First-principles data

At the r²SCAN level, a Ga atom (bonded to 4 O; 3.66 Å from the defect) at an O vacancy (charge +2; the missing O was bonded to 3 Ga; nearest metals Ga at 2.2 Å, Ga at 2.6 Å, Ga at 2.6 Å, Ga at 3.1 Å and Ga at 3.2 Å) in amorphous InGaO_x (In/Ga = 1/2) (remark: not checked against measurements; a learned potential made the glass; includes a lasting rearrangement of the glass; without the cell's charged background, about 0.2 eV higher per unit of positive charge; with the core hole its sign may differ) shows a Ga 1s binding energy shift without final-state effects, relative to the Ga average in the defect-free film of 0.10 eV and a Ga 1s BE shift (initial state only, same atom, defective minus pristine) of -0.04 eV.
According to BEEF-vdW on rev-vdW-DF2 geometries, an ordered monolayer of the carboxylic acid C13H26O2 (R-COOH → RCOO* + H*, R = dodecyl, H* on a surface anion) on (001) face of bare monoclinic ZrO2 (packing density 3.73 molecules/nm², 1 per supercell) (remark: not checked against measurements; the surface may rebuild to a lower form; includes a rearrangement of the surface) has an average reaction energy per adsorbate (uncoated surface and gas as reference, negative = favourable) of -2.31 eV.
According to HSE06 ΔSCF on r2SCAN geometries, Al on Y's site next to a vacancy of Y in cubic Y2O3 (space group Ia-3) (charge -3, on the Y site with 6 O at 2.28 Å and the Y site with 6 O at 2.25 to 2.33 Å, atom: O with 1 Al at 1.77 Å and 2 Y at 2.18 to 2.37 Å, 1.8 Å from the defect) (remark: such values missed their lab check) has a ΔBE(O 1s) vs. defect-free bulk of -0.98 eV.
According to HSE06, the nitrogen-vacancy–fluorine complex near the interface of Si3N4-capped polar GaN (interface 1, GaN (0001) (Ga face)/amorphous Si3N4, d = 1.5 Å into the Si3N4) (remark: one site in one model; the defect moves or rebonds away from this site; not checked against measurements) has an energy required to remove the F atom to a free neutral atom at fixed defect charge +1 of 4.17 eV, an energy required to remove the F atom to a free neutral atom at fixed defect charge 0 of 5.74 eV, an energy cost of removing the bound F as a free atom with the Fermi energy at the valence band edge Ev of GaN of 6.24 eV, a F binding energy Eb (free-atom reference, positive if bound, EF at GaN midgap) of 4.77 eV and an E_bind(F) (isolated-atom reference, exothermic positive, EF = E_CBM of GaN) of 4.56 eV.
According to optB88-vdW//rev-vdW-DF2, Al(C2H5)I adsorbed on Al-terminated D023-ZrAl3(110) (remark: the same calculation in rev-vdW-DF2 missed its lab check; some starts fell apart, so it may be short-lived) has a ΔEf [Al(s), CH4(g), HI(g), H2(g) reference] of -1.13 eV.
At the PBEsol level, Al diffusion along the Σ3(111)[1-10] symmetric tilt GB in fcc Ir (remark: the same calculation in r2SCAN missed its lab check) shows an energy penalty for substitutional occupancy by Al relative to its most stable state there of 0.00 eV and an energy of the Al_Ir–V_Ir pair relative to the most stable Al state there of 1.47 eV.
According to r2SCAN ΔSCF on r2SCAN+rVV10 geometries, a surface Zn atom (bonded to 3 O, and to N of the adsorbate; 1.1 Å below the adsorbate-free surface's top heavy atom) beside the adsorbed product of the step O-H* + Ga(NMe2)3 → O-Ga(NMe2)2* + HNMe2 on hydroxylated wurtzite ZnO(0001), with 5.6 bridging OH per nm² (coverage 0.92 per nm²) (remark: its lab check passed, but had no case like this; the slab has an unscreened polarization field; the product may have lower forms; less sure, as electrons probably drifted into a level that the hole pulls down) has a final-state relaxation term in BE(Zn 2p3/2) − BE(substrate Zn 2p3/2) of 0.04 eV.
According to PBE0-D3(BJ)//ωB97X-D3(BJ), the gas-phase dissociative electron attachment e⁻ + Sn(Me-amd)2 → Sn(Me-amd)⁻ (rearranged) + Me-amd (Me-amd: N,N'-dimethylacetamidinato) (remark: not checked against measurements; a ground state's spin is unsure) has a thermochemical threshold Eth(0 K) of 2.85 eV.
At the PBEsol level, the band of the symmetric Hf-Cl stretch of Cl bonded to Hf (mixed with the Zn-S stretch of SH bonded to Hf and Zn; one mode per cell) at the reacting site after the step S-H* + HfCl4 → S-HfCl3* + HCl on zinc-blende ZnS(110), with one H2S for each top Zn, a third of them split into SH and H (1.2 nm² cell) (remark: not checked against measurements; the product may have lower forms; rough, from few k-points) shows a per-cell infrared absorption intensity summed over x and y in the surface plane of 5.9 km/mol.
At the r2SCAN+rVV10//rev-vdW-DF2 level, the reaction CH2C(C)CH2* → CH2C(C)CH* + H* on Al/Ru-terminated RuAl(110) (remark: not checked against measurements; the slab's lower magnetic state isn't used) shows a ΔE_rxn (species adsorbed separately) of -0.18 eV.
According to PBEsol on rescaled r2SCAN geometries, a free-standing 3.94 nm thick (0001) film of Ti (space group P63/mmc) (17 atomic layers) (remark: this method missed its lab check on elements' work functions) has a WF of 4.52 eV.
At the rev-vdW-DF2 level, the band of the bend of OH bonded to Ga and In (the higher in wavenumber of 2 such; one mode per cell) at the reacting site after the step O-GaMe2* + H2O → O-GaMe(OH)* + CH4 (earlier: GaMe3 binds at O-H and loses Me as CH4) on a-InGaZnO4 surface at a coverage of 6.9 OH/nm² (slab model with a cell area of 1.2 nm²) (remark: such values missed their lab check in r2SCAN+rVV10; one small patch, and a learned potential made the glass; the product may have lower forms) shows a harmonic vibrational wavenumber ν̃ of 1010 cm^-1.
According to r2SCAN molecular dynamics, one impact of a neutral 25 eV Kr atom on dimerized Si(100) (2×1) with a single H chemisorbed on every dimer atom (perpendicular incidence, path 1.92 Å from one Si lying 1.2 Å below the top and 0.14 Å from a second Si lying 2.5 Å below the top, slab temperature 0 K, depths referenced to the highest host atom, positive downward) (remark: one trajectory, not a mean) has a projectile kinetic energy at 56.2 fs of 9.64 eV, a projectile kinetic energy at 58.4 fs of 8.23 eV, a projectile kinetic energy at 137.7 fs of 1.67 eV, a projectile kinetic energy at 256.5 fs of 1.67 eV, a projectile kinetic energy at 412.7 fs of 0.01 eV and a projectile kinetic energy at 538.1 fs of 0.28 eV.
According to G0W0@ωB97X-D3(BJ)//ωB97X-D3(BJ), gaseous MoO2(NMe2)2 (name: bis(dimethylamido)dioxomolybdenum) (remark: not checked against measurements) has a binding energy of occupied level 1, counted from the highest, with levels of like energy grouped of 8.5 eV, a binding energy of occupied level 2, counted from the highest, with levels of like energy grouped of 9.6 eV, a binding energy of occupied level 3, counted from the highest, with levels of like energy grouped of 10.5 eV, a binding energy of occupied level 4, counted from the highest, with levels of like energy grouped of 10.9 eV, a binding energy of occupied level 5, counted from the highest, with levels of like energy grouped of 11.8 eV and a binding energy of occupied level 6, counted from the highest, with levels of like energy grouped of 12.2 eV.
According to HSE06, a Mn-on-Ga substitution in gallium arsenide (charge 0, spin 2, about C3v symmetry, nucleus: Mn with 4 As at 2.50 to 2.52 Å, part of the defect and with the most spin) (remark: transition-metal guests' couplings missed their lab check; the orbital term is left out, and may be large) has an A_iso(⁵⁵Mn) of -75.8 MHz and an A_aniso(⁵⁵Mn) (A∥ = A_iso + 2A_aniso) of -4.28 MHz.
At the PBE0-D3(BJ)/SMD//B3LYP-D4 level, the aqueous oxidation of the Si-Sb bond of Si(OH)3-SbH2 (a cluster model of antimony-doped silicon) by peracetic acid (3 additional explicit waters, etchant concentration 1 mol L⁻¹, via a stepwise oxidation mechanism, not the lowest route located) (remark: this method missed its lab check) shows an activation free energy at 25 °C (largest rise from the reactants or any earlier minimum) of 71.9 kJ mol⁻¹.
At the r2SCAN ΔSCF on r2SCAN+rVV10 geometries level, a Co atom (in C6H5CoO; bonded to 6 C, and to 3 Cu of the surface) of the adsorbed product of the step CoCp(CO)2 → Co(C5H5)(CO)* + CO* on clean Cu(111) (adsorbed at an areal density of 1.14/nm²) (remark: its lab check passed, but had no case like this; not fully relaxed in its magnetic state; its calibration, in a metal, may not carry over; the product may have lower forms; less sure for a transition metal in a compound) shows a Co 2p3/2 binding energy (referenced to the Fermi level, calibrated to one measured line) of 778.54 eV.
According to HSE06, an Au-on-Ge substitution in Ge4SeS3 (space group #2) (chemically ordered alloy, 2i lattice site, coordination shell of 2 S and 1 Se with mean radius 2.48 Å) has a nearest-neighbour distance dNN of Au (neighbour: Ge), charge -3 of 2.52 Å and a displacement of Au from the lattice site in charge state -3 of 0.62 Å.
At the r²SCAN level, a N-on-C substitution paired with the H interstitial in 3C-silicon carbide (space group #216) (3C polytype, charge 0, C2v symmetry, atom: the defect's H, with 4 Si as neighbours) shows an on-site force constant along the stiffest axis (all other atoms fixed) of 9.77 eV/Å², a middle eigenvalue of the on-site force-constant matrix with all other atoms held fixed of 7.48 eV/Å², a smallest eigenvalue of the on-site force-constant matrix with all other atoms held fixed of 6.57 eV/Å² and a decrease in harmonic zero-point energy on replacing hydrogen with deuterium of 78 meV.
At the transition-state theory on rev-vdW-DF2//r2SCAN+rVV10 level, the reaction O-SbCl2* + H2O + H2O → O-SbCl(OH)* + HCl + H2O (co-reactant's ligand exchange; following O-H* + SbCl3 → O-SbCl2* + HCl; the grafted Sb is bonded to one O of the surface) on α-cristobalite SiO2(101) with 4.9 single silanols per nm² (1.63 nm² cell) (remark: r2SCAN+rVV10 missed its lab check on barriers; the products lie above the transition state; the saddle may be that of another motion) shows a log10(k/s⁻¹) from the adsorbed state at 100 °C of 4.2, a log10(k/s⁻¹) from the adsorbed state at 200 °C of 5.7, a log10(k/s⁻¹) from the adsorbed state at 300 °C of 6.7 and a log10(k/s⁻¹) from the adsorbed state at 400 °C of 7.4.
At the r²SCAN level, a Ga atom (bonded to 4 O; 3.32 Å from the defect) at an O vacancy with one H 2.5 Å away (charge -1; as H on metal; the missing O was bonded to 1 Ga and 2 Zn; the metals nearest to the vacant site are Ga at 1.6 Å, Zn at 1.7 Å, Zn at 2.2 Å, Ga at 2.9 Å and Ga at 3.3 Å) in amorphous GaZnO_x (Ga/Zn = 1/1) (remark: such values missed their lab check; a learned potential made the glass; metals trap two of the electrons) shows a gallium-71 quadrupolar coupling C_Q of -13.2 MHz and an asymmetry ηQ of the quadrupole coupling tensor of 0.73.
According to harmonic transition-state theory on optB88-vdW//rev-vdW-DF2, the dissociation of adsorbed CH3F into adsorbed CH3 and F on Co(0001) (remark: the same calculation in rev-vdW-DF2 missed its lab check on barriers; the barrier may be too low, as DFT didn't follow the whole path) has a log10 of the forward rate constant in s⁻¹ at 200 °C of 3.1, a log10 of the forward rate constant in s⁻¹ at 300 °C of 4.9, a log10 of the forward rate constant in s⁻¹ at 400 °C of 6.1, a log₁₀(k_−1/s⁻¹), reverse step, per site with θ = 1 for each reacting adsorbate, T = 300 °C of -3.9 and a log10 of the reactive sticking probability at 300 °C of -7.2.
At the rev-vdW-DF2 level, the reaction 2 Co(s) + SiH(CH3)3(g) → Co2Si(s) + 1/2 C(s) + 5/2 CH4(g) (remark: not checked against measurements) shows a ΔEel for the reaction of -1.73 eV, a reaction free energy at 200 °C with each gas at 1 bar of -2.44 eV, a reaction free energy at 300 °C with each gas at 1 bar of -2.58 eV and a reaction free energy at 400 °C with each gas at 1 bar of -2.73 eV.
At the PBE0-D3(BJ)/SMD//B3LYP-D4 with no outer waters level, the aqueous conversion of [WO2(H2SiO4)(H3SiO4)(OH)(H2O)]²⁻ (distorted octahedral, singlet, ligand bound by 2 O, protonated at O ×5) to [WO3(H3SiO4)2]²⁻ (trigonal bipyramidal, singlet, ligand bound by 2 O, protonated at O ×6) (balanced by liquid water; ligand, in any protonation state: silicate) (remark: not checked against measurements) shows a ΔG° at 25 °C of -10.5 kJ mol⁻¹.